Computed values

Sc4NiIr2Zn (R-3m) by r2SCAN meta-GGA -> volume per atom 17 Å³ per atom